1. pristine Ru(0001), surface Ru atom (bonded to 9 Ru, and to O of the adsorbate; level with the adsorbate-free surface's top heavy atom; one of 3 alike) beside the adsorbed product of the step Cu(acac)2 → Cu(acac)* + acac*, coverage 0.99 per nm²: r2SCAN+rVV10 (remark: the product may have lower forms) minimum bond distance r_min(Ru–Ru) 2.58 Å, longest Ru–Ru bond length 2.77 Å, Ru–O bond length to the adsorbate 2.10 Å